Relaxed structures from a DFT study of NH2 adsorbed on Rh(211) precovered with 1.7 (Cp) per nm²

They can include metastable forms and reference structures, such as a clean host or a free molecule. Learned potentials proposed many of the starting structures, and made any amorphous part.

A slab (C15H17NRh120), relaxed in rev-vdW-DF2 with the first 60 atoms held:
153
Lattice="13.4753 0 0 -2.6951 13.2031 0 0 0 25" pbc="T T F"
Rh 6.738 0 6
Rh -0.27 1.32 6
Rh 6.199 2.641 6
Rh -0.808 3.961 6
Rh 5.66 5.281 6
Rh -1.347 6.601 6
Rh 5.121 7.922 6
Rh -1.887 9.242 6
Rh 4.582 10.562 6
Rh -2.426 11.883 6
Rh 2.156 0.44 6.778
Rh 8.624 1.76 6.778
Rh 1.617 3.081 6.778
Rh 8.085 4.401 6.778
Rh 1.078 5.721 6.778
Rh 7.546 7.042 6.778
Rh 0.539 8.362 6.778
Rh 7.007 9.682 6.778
Rh 0 11.002 6.778
Rh 6.468 12.323 6.778
Rh 11.05 0.88 7.556
Rh 4.043 2.2 7.556
Rh 10.511 3.521 7.556
Rh 3.504 4.841 7.556
Rh 9.972 6.161 7.556
Rh 2.965 7.482 7.556
Rh 9.433 8.802 7.556
Rh 2.426 10.122 7.556
Rh 8.894 11.443 7.556
Rh 1.887 12.763 7.556
Rh 0 0 8.334
Rh 6.468 1.32 8.334
Rh -0.539 2.641 8.334
Rh 5.929 3.961 8.334
Rh -1.078 5.281 8.334
Rh 5.39 6.601 8.334
Rh -1.617 7.922 8.334
Rh 4.851 9.242 8.334
Rh -2.156 10.562 8.334
Rh 4.312 11.883 8.334
Rh 8.894 0.44 9.112
Rh 1.887 1.76 9.112
Rh 8.355 3.081 9.112
Rh 1.347 4.401 9.112
Rh 7.816 5.721 9.112
Rh 0.808 7.042 9.112
Rh 7.277 8.362 9.112
Rh 0.27 9.682 9.112
Rh 6.738 11.002 9.112
Rh -0.269 12.323 9.112
Rh 4.312 0.88 9.89
Rh 10.78 2.2 9.89
Rh 3.773 3.521 9.89
Rh 10.241 4.841 9.89
Rh 3.234 6.161 9.89
Rh 9.702 7.482 9.89
Rh 2.695 8.802 9.89
Rh 9.163 10.122 9.89
Rh 2.156 11.443 9.89
Rh 8.624 12.763 9.89
Rh 5.1 7.914 10.645
Rh 4.575 10.563 10.637
Rh 6.717 0.005 10.658
Rh 13.192 1.318 10.659
Rh 6.186 2.637 10.661
Rh 12.654 3.956 10.661
Rh 5.641 5.273 10.662
Rh 12.105 6.599 10.673
Rh 11.569 9.24 10.688
Rh 11.029 11.882 10.674
Rh 2.13 0.44 11.415
Rh 8.608 1.771 11.411
Rh 1.606 3.062 11.411
Rh 8.074 4.386 11.414
Rh 1.058 5.713 11.388
Rh 7.522 7.021 11.401
Rh 0.498 8.354 11.4
Rh 6.977 9.678 11.397
Rh -0.041 11.005 11.406
Rh 6.436 12.327 11.398
Rh 11.052 0.9 12.195
Rh 4.044 2.192 12.19
Rh 10.517 3.522 12.192
Rh 3.505 4.826 12.195
Rh 9.988 6.146 12.205
Rh 2.954 7.493 12.183
Rh 9.437 8.795 12.169
Rh 2.404 10.129 12.167
Rh 8.902 11.45 12.18
Rh 1.884 12.765 12.213
Rh 13.466 0.019 13.037
Rh 6.475 1.326 13.028
Rh -0.534 2.649 13.041
Rh 5.923 3.945 13.024
Rh -1.071 5.274 13.024
Rh 5.373 6.596 13.022
Rh 4.832 9.244 13.003
Rh 4.294 11.888 13.001
Rh 11.297 10.583 13.247
Rh 11.853 7.884 13.258
Rh 8.87 0.403 13.676
Rh 1.329 4.42 13.678
Rh 7.753 5.723 13.683
Rh 0.827 7.023 13.686
Rh 7.192 8.357 13.687
Rh 0.242 9.668 13.72
Rh 6.682 10.998 13.696
Rh -0.259 12.324 13.674
Rh 1.836 1.758 13.834
Rh 8.289 3.064 13.827
Rh 3.192 6.183 14.406
Rh 9.535 7.49 14.418
Rh 9.01 10.082 14.423
Rh 8.546 12.731 14.406
Rh 4.272 0.858 14.468
Rh 10.712 2.159 14.471
Rh 3.711 3.535 14.47
Rh 10.162 4.829 14.465
Rh 2.709 8.788 14.466
Rh 2.17 11.421 14.463
C -1.453 8.123 15.475
C -0.8 9.463 15.487
C -1.925 10.44 15.471
H -0.887 7.251 15.821
H -1.752 11.467 15.813
C 1.996 1.781 15.998
C 8.429 3.082 15.988
C 10.638 8.293 15.979
C 10.344 9.747 15.98
N 2.871 10.192 15.954
H -0.006 9.623 16.24
C 3.074 0.804 16.277
H 0.959 1.563 16.281
C 9.504 2.104 16.274
H 7.392 2.865 16.268
C 2.588 3.108 16.279
C 9.022 4.41 16.265
H 3.832 10.381 16.258
H 9.296 1.073 16.565
C 4.284 1.515 16.575
C 10.715 2.814 16.573
C 3.983 2.946 16.575
H 1.986 3.97 16.567
C 10.417 4.246 16.566
H 8.416 5.271 16.551
H 0.178 12.977 16.573
H 10.291 7.67 16.819
H 2.271 10.055 16.773
H 9.78 10.188 16.817
H 5.168 1.087 17.049
H 4.62 3.693 17.049
H 11.595 2.389 17.056
H 11.054 4.987 17.05

A slab (C15H17NRh120), relaxed in rev-vdW-DF2 with the first 60 atoms held:
153
Lattice="13.4753 0 0 -2.6951 13.2031 0 0 0 25" pbc="T T F"
Rh 6.738 0 6
Rh -0.27 1.32 6
Rh 6.199 2.641 6
Rh -0.808 3.961 6
Rh 5.66 5.281 6
Rh -1.347 6.601 6
Rh 5.121 7.922 6
Rh -1.887 9.242 6
Rh 4.582 10.562 6
Rh -2.426 11.883 6
Rh 2.156 0.44 6.778
Rh 8.624 1.76 6.778
Rh 1.617 3.081 6.778
Rh 8.085 4.401 6.778
Rh 1.078 5.721 6.778
Rh 7.546 7.042 6.778
Rh 0.539 8.362 6.778
Rh 7.007 9.682 6.778
Rh 0 11.002 6.778
Rh 6.468 12.323 6.778
Rh 11.05 0.88 7.556
Rh 4.043 2.2 7.556
Rh 10.511 3.521 7.556
Rh 3.504 4.841 7.556
Rh 9.972 6.161 7.556
Rh 2.965 7.482 7.556
Rh 9.433 8.802 7.556
Rh 2.426 10.122 7.556
Rh 8.894 11.443 7.556
Rh 1.887 12.763 7.556
Rh 0 0 8.334
Rh 6.468 1.32 8.334
Rh -0.539 2.641 8.334
Rh 5.929 3.961 8.334
Rh -1.078 5.281 8.334
Rh 5.39 6.601 8.334
Rh -1.617 7.922 8.334
Rh 4.851 9.242 8.334
Rh -2.156 10.562 8.334
Rh 4.312 11.883 8.334
Rh 8.894 0.44 9.112
Rh 1.887 1.76 9.112
Rh 8.355 3.081 9.112
Rh 1.347 4.401 9.112
Rh 7.816 5.721 9.112
Rh 0.808 7.042 9.112
Rh 7.277 8.362 9.112
Rh 0.27 9.682 9.112
Rh 6.738 11.002 9.112
Rh -0.269 12.323 9.112
Rh 4.312 0.88 9.89
Rh 10.78 2.2 9.89
Rh 3.773 3.521 9.89
Rh 10.241 4.841 9.89
Rh 3.234 6.161 9.89
Rh 9.702 7.482 9.89
Rh 2.695 8.802 9.89
Rh 9.163 10.122 9.89
Rh 2.156 11.443 9.89
Rh 8.624 12.763 9.89
Rh 6.721 0.001 10.651
Rh 13.186 1.322 10.663
Rh 6.181 2.644 10.661
Rh 12.657 3.96 10.664
Rh 5.646 5.278 10.669
Rh 12.113 6.594 10.668
Rh 5.105 7.916 10.659
Rh 11.574 9.24 10.654
Rh 4.564 10.552 10.653
Rh 11.027 11.879 10.658
Rh 2.125 0.446 11.4
Rh 8.596 1.772 11.415
Rh 1.605 3.088 11.417
Rh 8.076 4.397 11.419
Rh 1.069 5.706 11.414
Rh 7.53 7.043 11.425
Rh 0.518 8.348 11.399
Rh 6.987 9.651 11.428
Rh -0.024 10.999 11.391
Rh 6.436 12.316 11.4
Rh 11.05 0.892 12.191
Rh 4.045 2.205 12.223
Rh 10.517 3.525 12.192
Rh 3.511 4.834 12.201
Rh 9.98 6.161 12.219
Rh 2.97 7.472 12.201
Rh 9.432 8.799 12.182
Rh 2.419 10.128 12.192
Rh 8.89 11.425 12.19
Rh 1.878 12.769 12.176
Rh 6.457 1.326 13.022
Rh -0.534 2.65 13.032
Rh 5.933 3.963 13.033
Rh -1.075 5.284 13.038
Rh 5.384 6.601 13.024
Rh -1.619 7.932 13.026
Rh 4.838 9.237 13.022
Rh 11.317 10.553 13.04
Rh 4.292 11.88 13.013
Rh 10.772 13.2 13.039
Rh 8.869 0.411 13.672
Rh 1.871 1.722 13.682
Rh 7.794 5.72 13.667
Rh 0.783 7.071 13.681
Rh 0.245 9.693 13.693
Rh 6.695 11.026 13.667
Rh -0.319 12.302 13.686
Rh 8.298 3.049 13.822
Rh 1.294 4.394 13.825
Rh 7.213 8.361 13.894
Rh 9.695 7.498 14.443
Rh 2.627 8.828 14.412
Rh 8.565 12.754 14.394
Rh 4.277 0.839 14.467
Rh 10.724 2.157 14.467
Rh 3.714 3.483 14.475
Rh 10.17 4.813 14.477
Rh 3.165 6.174 14.476
Rh 9.101 10.155 14.471
Rh 2.122 11.423 14.469
C 8.438 3.005 15.981
C 1.423 4.429 15.988
C 7.401 7.706 16.03
C 6.883 9.039 15.98
N 2.163 12.795 15.995
H 5.829 9.3 16.091
H 6.784 6.817 16.175
C 9.533 2.049 16.27
H 7.404 2.77 16.258
C 2.487 3.44 16.272
H 0.382 4.221 16.26
C 9.002 4.341 16.258
C 2.026 5.751 16.275
C 7.985 9.967 16.306
C 8.843 7.766 16.35
H 3.089 12.974 16.396
H 8.369 5.177 16.548
C 9.172 9.184 16.514
H 9.347 1.014 16.558
H 2.269 2.409 16.553
C 10.726 2.785 16.577
C 3.703 4.138 16.581
C 10.397 4.211 16.574
C 3.417 5.572 16.581
H 1.429 6.616 16.565
H 7.807 10.954 16.736
H 1.483 12.638 16.743
H 9.326 7.009 16.975
H 10.069 9.531 17.026
H 11.616 2.376 17.056
H 4.575 3.701 17.069
H 11.011 4.966 17.069
H 4.055 6.309 17.07

A slab (C15H17NRh120), relaxed in rev-vdW-DF2 with the first 60 atoms held:
153
Lattice="13.4753 0 0 -2.6951 13.2031 0 0 0 25" pbc="T T F"
Rh 6.738 0 6
Rh -0.27 1.32 6
Rh 6.199 2.641 6
Rh -0.808 3.961 6
Rh 5.66 5.281 6
Rh -1.347 6.601 6
Rh 5.121 7.922 6
Rh -1.887 9.242 6
Rh 4.582 10.562 6
Rh -2.426 11.883 6
Rh 2.156 0.44 6.778
Rh 8.624 1.76 6.778
Rh 1.617 3.081 6.778
Rh 8.085 4.401 6.778
Rh 1.078 5.721 6.778
Rh 7.546 7.042 6.778
Rh 0.539 8.362 6.778
Rh 7.007 9.682 6.778
Rh 0 11.002 6.778
Rh 6.468 12.323 6.778
Rh 11.05 0.88 7.556
Rh 4.043 2.2 7.556
Rh 10.511 3.521 7.556
Rh 3.504 4.841 7.556
Rh 9.972 6.161 7.556
Rh 2.965 7.482 7.556
Rh 9.433 8.802 7.556
Rh 2.426 10.122 7.556
Rh 8.894 11.443 7.556
Rh 1.887 12.763 7.556
Rh 0 0 8.334
Rh 6.468 1.32 8.334
Rh -0.539 2.641 8.334
Rh 5.929 3.961 8.334
Rh -1.078 5.281 8.334
Rh 5.39 6.601 8.334
Rh -1.617 7.922 8.334
Rh 4.851 9.242 8.334
Rh -2.156 10.562 8.334
Rh 4.312 11.883 8.334
Rh 8.894 0.44 9.112
Rh 1.887 1.76 9.112
Rh 8.355 3.081 9.112
Rh 1.347 4.401 9.112
Rh 7.816 5.721 9.112
Rh 0.808 7.042 9.112
Rh 7.277 8.362 9.112
Rh 0.27 9.682 9.112
Rh 6.738 11.002 9.112
Rh -0.269 12.323 9.112
Rh 4.312 0.88 9.89
Rh 10.78 2.2 9.89
Rh 3.773 3.521 9.89
Rh 10.241 4.841 9.89
Rh 3.234 6.161 9.89
Rh 9.702 7.482 9.89
Rh 2.695 8.802 9.89
Rh 9.163 10.122 9.89
Rh 2.156 11.443 9.89
Rh 8.624 12.763 9.89
Rh 13.192 1.318 10.653
Rh 6.185 2.634 10.652
Rh 12.644 3.957 10.658
Rh 5.638 5.284 10.653
Rh 12.109 6.602 10.663
Rh 5.105 7.922 10.661
Rh 11.579 9.242 10.664
Rh 4.569 10.56 10.669
Rh 11.034 11.874 10.667
Rh 4.027 13.195 10.66
Rh 2.135 0.423 11.4
Rh 8.604 1.729 11.43
Rh 1.593 3.075 11.391
Rh 8.053 4.395 11.4
Rh 1.048 5.724 11.398
Rh 7.518 7.052 11.414
Rh 0.527 8.372 11.415
Rh 6.998 9.678 11.418
Rh -0.008 10.99 11.416
Rh 6.453 12.325 11.426
Rh 11.049 0.876 12.182
Rh 4.04 2.192 12.178
Rh 10.509 3.503 12.19
Rh 3.498 4.832 12.19
Rh 9.974 6.173 12.192
Rh 2.966 7.493 12.201
Rh 9.438 8.807 12.192
Rh 2.429 10.132 12.201
Rh 8.899 11.44 12.218
Rh 1.891 12.761 12.224
Rh -0.003 0.006 13.029
Rh 6.459 1.315 13.012
Rh 12.933 2.636 13.039
Rh 5.908 3.965 13.013
Rh 12.392 5.275 13.034
Rh 5.377 6.606 13.037
Rh -1.611 7.929 13.032
Rh 4.851 9.245 13.031
Rh -2.152 10.563 13.038
Rh 4.31 11.885 13.025
Rh 1.834 1.761 13.685
Rh 8.317 3.105 13.668
Rh 1.326 4.384 13.692
Rh 7.79 5.691 13.671
Rh 0.795 7.005 13.679
Rh 6.715 10.999 13.667
Rh -0.297 12.352 13.684
Rh 7.218 8.332 13.819
Rh 0.218 9.672 13.826
Rh 8.833 0.44 13.9
Rh 10.183 4.831 14.395
Rh 3.181 6.11 14.412
Rh 8.622 12.778 14.441
Rh 4.264 0.905 14.469
Rh 10.721 2.234 14.472
Rh 3.729 3.523 14.467
Rh 9.645 7.438 14.465
Rh 2.636 8.762 14.475
Rh 9.091 10.093 14.478
Rh 2.091 11.454 14.476
C 8.516 1.107 15.984
N 4.251 2.272 16.01
C 7.355 8.282 15.978
C 0.35 9.697 15.989
C 6.338 12.976 16.033
H 7.462 1.362 16.102
H 5.72 12.088 16.179
C 9.619 2.035 16.31
C 8.445 7.322 16.264
H 6.32 8.047 16.252
C 1.416 8.71 16.273
H -0.69 9.488 16.262
C 7.925 9.615 16.259
C 0.951 11.019 16.275
C 7.779 13.036 16.352
C 10.805 1.25 16.514
H 5.147 2.486 16.456
H 8.253 6.286 16.547
H 1.199 7.68 16.559
C 9.642 8.051 16.575
C 2.631 9.41 16.58
C 9.319 9.478 16.575
H 7.295 10.453 16.552
C 2.342 10.844 16.581
H 0.354 11.886 16.561
H 3.531 2.143 16.726
H 9.443 3.02 16.746
H 11.705 1.597 17.021
H 8.263 12.278 16.975
H 10.529 7.637 17.056
H 3.505 8.975 17.067
H 9.936 10.229 17.071
H 2.979 11.582 17.069

A slab (C15H15Rh120), relaxed in rev-vdW-DF2 with the first 60 atoms held:
150
Lattice="13.4753 0 0 -2.6951 13.2031 0 0 0 25" pbc="T T F"
Rh 6.738 0 6
Rh -0.27 1.32 6
Rh 6.199 2.641 6
Rh -0.808 3.961 6
Rh 5.66 5.281 6
Rh -1.347 6.601 6
Rh 5.121 7.922 6
Rh -1.887 9.242 6
Rh 4.582 10.562 6
Rh -2.426 11.883 6
Rh 2.156 0.44 6.778
Rh 8.624 1.76 6.778
Rh 1.617 3.081 6.778
Rh 8.085 4.401 6.778
Rh 1.078 5.721 6.778
Rh 7.546 7.042 6.778
Rh 0.539 8.362 6.778
Rh 7.007 9.682 6.778
Rh 0 11.002 6.778
Rh 6.468 12.323 6.778
Rh 11.05 0.88 7.556
Rh 4.043 2.2 7.556
Rh 10.511 3.521 7.556
Rh 3.504 4.841 7.556
Rh 9.972 6.161 7.556
Rh 2.965 7.482 7.556
Rh 9.433 8.802 7.556
Rh 2.426 10.122 7.556
Rh 8.894 11.443 7.556
Rh 1.887 12.763 7.556
Rh 0 0 8.334
Rh 6.468 1.32 8.334
Rh -0.539 2.641 8.334
Rh 5.929 3.961 8.334
Rh -1.078 5.281 8.334
Rh 5.39 6.601 8.334
Rh -1.617 7.922 8.334
Rh 4.851 9.242 8.334
Rh -2.156 10.562 8.334
Rh 4.312 11.883 8.334
Rh 8.894 0.44 9.112
Rh 1.887 1.76 9.112
Rh 8.355 3.081 9.112
Rh 1.347 4.401 9.112
Rh 7.816 5.721 9.112
Rh 0.808 7.042 9.112
Rh 7.277 8.362 9.112
Rh 0.27 9.682 9.112
Rh 6.738 11.002 9.112
Rh -0.269 12.323 9.112
Rh 4.312 0.88 9.89
Rh 10.78 2.2 9.89
Rh 3.773 3.521 9.89
Rh 10.241 4.841 9.89
Rh 3.234 6.161 9.89
Rh 9.702 7.482 9.89
Rh 2.695 8.802 9.89
Rh 9.163 10.122 9.89
Rh 2.156 11.443 9.89
Rh 8.624 12.763 9.89
Rh 6.719 0 10.654
Rh 13.185 1.321 10.664
Rh 6.185 2.642 10.661
Rh 12.654 3.959 10.664
Rh 5.65 5.279 10.669
Rh 12.111 6.593 10.668
Rh 5.107 7.916 10.66
Rh 11.574 9.24 10.654
Rh 4.565 10.555 10.655
Rh 11.027 11.878 10.658
Rh 2.122 0.445 11.397
Rh 8.597 1.77 11.412
Rh 1.6 3.09 11.414
Rh 8.077 4.398 11.418
Rh 1.065 5.704 11.413
Rh 7.531 7.045 11.426
Rh 0.516 8.344 11.396
Rh 6.987 9.652 11.427
Rh -0.026 10.998 11.388
Rh 6.438 12.316 11.398
Rh 11.049 0.892 12.192
Rh 4.04 2.222 12.198
Rh 10.514 3.524 12.192
Rh 3.509 4.842 12.196
Rh 9.977 6.16 12.22
Rh 2.971 7.461 12.198
Rh 9.434 8.799 12.183
Rh 2.422 10.111 12.175
Rh 8.891 11.425 12.191
Rh 1.877 12.771 12.173
Rh 6.453 1.324 13.037
Rh -0.534 2.648 13.033
Rh 5.931 3.964 13.033
Rh -1.075 5.283 13.039
Rh 5.386 6.602 13.027
Rh -1.619 7.931 13.026
Rh 4.837 9.237 13.024
Rh 11.319 10.556 13.036
Rh 4.288 11.882 13.025
Rh 10.772 13.197 13.034
Rh 8.863 0.409 13.67
Rh 1.872 1.723 13.68
Rh 7.792 5.72 13.668
Rh 0.782 7.07 13.681
Rh 0.247 9.691 13.692
Rh 6.693 11.024 13.666
Rh -0.288 12.308 13.691
Rh 8.296 3.049 13.816
Rh 1.297 4.391 13.825
Rh 7.216 8.362 13.895
Rh 4.259 0.832 14.41
Rh 9.696 7.497 14.444
Rh 2.627 8.824 14.41
Rh 2.097 11.429 14.409
Rh 8.562 12.753 14.394
Rh 10.722 2.156 14.465
Rh 3.715 3.482 14.475
Rh 10.167 4.811 14.477
Rh 3.166 6.173 14.478
Rh 9.106 10.157 14.469
C 8.428 2.993 15.976
C 1.423 4.415 15.988
C 7.399 7.707 16.034
C 6.897 9.047 15.984
H 5.847 9.32 16.097
H 7.394 2.752 16.247
H 6.771 6.826 16.18
C 9.523 2.039 16.266
C 2.491 3.43 16.272
H 0.383 4.204 16.26
C 8.989 4.329 16.254
C 2.021 5.739 16.274
C 8.011 9.962 16.308
C 8.841 7.751 16.352
H 8.354 5.165 16.54
C 9.189 9.163 16.512
H 9.336 1.003 16.553
H 2.276 2.4 16.559
C 10.714 2.776 16.576
C 3.705 4.133 16.578
C 10.384 4.202 16.573
C 3.413 5.566 16.579
H 1.421 6.603 16.564
H 7.845 10.947 16.748
H 9.319 6.989 16.975
H 10.094 9.5 17.017
H 11.603 2.368 17.059
H 4.579 3.7 17.067
H 10.995 4.956 17.073
H 4.047 6.304 17.072
